PET-MAD-S 1.6 (machine-learned potential) run on tetragonal Ca2 Ge1 P1 Sn2 (P4mm) finished: Hill-averaged shear modulus G_H = 20.12 GPa, Hill Young's modulus E_H = 52.09 GPa, elastic modulus C11 = 62.26 GPa, elastic modulus C12 = 51.65 GPa, elastic modulus C13 = 15.76 GPa, elastic modulus C33 = 89.79 GPa
PBEsol run on rhombohedral Al1 Ga3 In1 N5 (R3m) finished: bulk elastic modulus = 175 GPa
r²SCAN run on SrTiF6 (R-3m), -0.75% biaxial strain in the (0001) plane finished: static dielectric constant = 14.0
r²SCAN run on tetragonal C2 Hf2 N1 Zr1 (I4mm) finished: E_form = -1.42 eV per atom
r²SCAN run on orthorhombic In1 Ni2 Sn5 Sr2 (Amm2) finished: average volume per atom = 24.5 A^3/atom
AM05 run on CsCl-type iron monoaluminide finished: net magnetic moment μ = 0.36 μ_B/atom
r²SCAN run on tetragonal Ge1 La1 P1 Ru2 (I4mm), (001) biaxial strain, ε = +2% finished: ε_zz (z normal to the (001) plane) = -2.021 %
PBEsol run on orthorhombic Cs1 Cu1 S1 (Cmcm) finished: lowest Γ-point phonon frequency excluding acoustic modes (imaginary reported as negative) = 32.14 1/cm, mean electronic dielectric constant ε_∞ = 3.800, n_∞ (orientational average) = 1.949
rev-vdW-DF2 run on monoclinic Ge2 Se3 Sn2 Te1 (Pm) finished: E_form = -0.30 eV per atom
WC run on rhombohedral As1 Te2 Tl1 (R3m) finished: average volume per atom = 29.5 A^3/atom
LDA run on trigonal Al3 In1 N2 P2 (P3m1) finished: average volume per atom = 15.7 A^3/atom
MS-B86bl run on Sc2BiSe (R-3m), on the lattice of In2BiSe finished: DOS within ~0.2 eV of E_F = 0.615 states/eV per atom, Fermi velocity averaged over the Fermi surface = 3.764 10⁵ m/s